DFT results

Formula	Space group	Theory	Result
RhU₂C₂	I4/mmm, tetragonal	r²SCAN	net magnetic moment μ 0.5 μB/atom
AlCa₂SrN₃	P2₁/c, monoclinic	r²SCAN	r2SCAN high-frequency relative permittivity 5.38